{"formula": "Li2ZnSiS4", "sg": "I-42m", "xc": "PET-OMAD-S (machine-learned potential)", "volume [Å³/atom]": 18.8}
{"formula": "Li2Ga2Se3Te", "sg": "C2", "xc": "r2SCAN meta-GGA", "volume [Å³/atom]": 24.9}
{"formula": "Sr2MgN6C6O6", "sg": "R-3", "xc": "HSE06 hybrid DFT", "volume [Å³/atom]": 10.7}
{"formula": "rock salt tin arsenide", "case": "under 4 GPa pressure", "xc": "DFT-LDA", "volume [Å³/atom]": 21.8}
{"formula": "monoclinic Cd5ZnSeS3Te2", "sg": "Cm, No. 8", "case": "ε_biax = -1% in the (010) plane", "xc": "r2SCAN meta-GGA", "volume [Å³/atom]": 27.7}
{"formula": "monoclinic AlBrI2", "sg": "Cm, No. 8", "xc": "r2SCAN+D3(BJ)", "volume [Å³/atom]": 38.3}
{"formula": "CsH2N", "sg": "P21/m", "xc": "r2SCAN+D4", "volume [Å³/atom]": 17.5}
{"formula": "orthorhombic Li2SiSSe2", "sg": "Cmc21, No. 36", "xc": "r2SCAN meta-GGA", "volume [Å³/atom]": 21.8}